Calculated properties

Task: estimate the HSE result for a chromium-on-silicon substitution (Cr_Si) in quartz (silica) [P3_221] (charge -1, spin 3/2, about C2 symmetry, nucleus: O with 1 Si at 1.57 Å and 1 Cr at 1.85 Å, 1.85 Å from the atom with the most spin, mean of 2 alike).
Answer: ¹⁷O principal hyperfine coupling constant (smallest in magnitude) -4.66 MHz, intermediate-magnitude principal value of the ¹⁷O hyperfine tensor -8.10 MHz, principal component of A(¹⁷O) with the largest absolute value -12.7 MHz and core correction A_1c to the ¹⁷O Fermi-contact hyperfine coupling 1.29 MHz